Simulation summary

Calculations on MgGa2Te4 [I-4] with Meep, on r2SCAN+rVV10 with the gap of HSE06 yield an extinction ratio of the wire-grid polariser at a wavelength of 248 nm of 43.2 dB and a wire-grid transmittance T at λ = 248 nm of 39 %.
Calculations on CsCu$_{3}$In$_{6}$SiTe$_{13}$ [R3] (temperature: 300, mass of: Cs, mass: 204.4) with Boltzmann equation in PET-MAD, on a structure that the potential relaxed and DFT didn't, with Cs's mass set to 204.4 yield a relative coherence contribution to the lattice thermal conductivity at 300 K (BTE, machine-learned potential, mass of one element modified) of 9.58 %, a four-phonon scattering fraction for heat-carrying phonons at 300 K (BTE, MLIP, one element's mass changed) of 10.2 %, a mean free path above which phonons carry half of the heat at 300 K (Boltzmann transport equation, machine-learned potential, altered mass for one element) of 66.2 nm, an a-axis phonon thermal conductivity κ$_{ph}$ at T = 300 K (Boltzmann transport, machine-learned force field, one element's mass artificially changed) of 0.96 W/(m·K), a lattice thermal conductivity along the b axis at 300 K from the Boltzmann transport equation using a machine-learning potential with the atomic mass of one element changed of 0.96 W/(m·K) and a c-axis lattice thermal conductivity κ$_{l}$ at T = 300 K from Boltzmann transport with a machine-learning force field (MLFF) and a modified mass for one atomic species of 0.90 W/(m·K).
Calculations on Mg$_{4}$InAsSe$_{4}$ [R3m] with DFT-r2SCAN yield a net spin moment of 0.0 μ_B/atom.
Calculations on Al$_{7}$Si [Fm$\bar{3}$m] with DFT-r2SCAN yield a crystallographic density D$_{x}$ of 2.89 g/cm3, a formation energy with respect to competing phases of 76 meV atom⁻¹, an atomization energy per atom of 3.65 eV per atom and a DOS at the Fermi level of 0.39 per eV per atom.
Calculations on NaSrS [P4/nmm] with r2SCAN, for the best-conducting or the mean polarisation yield a photon energy at which the imaginary part of the interband dielectric function reaches 1 (highest-conductivity polarization or polarization average) of 1.49 eV and a lowest plasmon energy (best-conducting or mean polarization) of 1.49 eV.
Calculations on BeGeAs2 [I-42d] with r2SCAN+rVV10 yield a crystallographic density D$_{x}$ of 4.90 g/cm3, a formation energy with respect to competing phases of -66 meV atom⁻¹ and an atomization energy per atom of 3.76 eV per atom.
With DFT-r2SCAN, we obtain for the (100) MgHf$_{2}$ZrN$_{4}$ surface [I4/mmm] a vacuum work function of 1.9 eV.
With perturbation theory (r2SCAN), we obtain for Sr$_{2}$PtAs$_{2}$ [Cmc2$_{1}$] (temperature: 600, bands: hse06, carriers: holes, doping: 19) an ion-clamped dielectric constant passed to AMSET of 12.0.
Calculations on SrAgCuSiTe4 [P31] with DFT-r2SCAN yield a net spin moment of 0.0 μ_B/atom.
With DFT-r2SCAN, we obtain for Lu$_{3}$SiSe$_{2}$ [Immm] a G of 55.2 GPa and a modulus of elasticity of 135 GPa.
Calculations on Al2S3 [Cc] with r2SCAN+rVV10 yield a V/N of 21 Å3/atom.
Calculations on KNaAl$_{2}$Te$_{4}$ [P4/mcc] with DFT-HSE06 yield a calculated bandgap of 2.2 eV.
Calculations on YCuSn [P6$_{3}$mc] with DFT-r2SCAN yield a crystallographic density D$_{x}$ of 6.98 g/cm3, a formation energy with respect to competing phases of 8 meV atom⁻¹, an atomization energy per atom of 4.43 eV per atom and a DOS at the Fermi level of 0.12 per eV per atom.
With ensemble Monte Carlo (on r2SCAN's valleys corrected by HSE06), we obtain for BeB$_{2}$Se$_{4}$ [I$\bar{4}$] (bands: hse06, direction: fastest, kelvin: 300, field: 100, length: 50) an electron v$_{d}$ (100 kV/cm) of 0.82 10⁷ cm/s, an average energy per electron in an electric field of 100 kV/cm of 0.106 eV, an electron ⟨v⟩ over the first 50 nm travelled at F = 100 kV/cm of 0.77 10⁷ cm/s and a Monte Carlo electron mobility along the field of 270 cm²/Vs.
Calculations on SrCuO$_{2}$ [Cmcm] with r2SCAN+U with independent particles and r2SCAN+U's gap, at long wavelengths yield a Δn(ω→0) in the IPA of 0.776 and a long-wavelength refractive index (IPA) of 2.29.
Calculations on PdPtS$_{3}$ [P$\bar{1}$] with r2SCAN+rVV10 yield a V/N of 21 Å3/atom.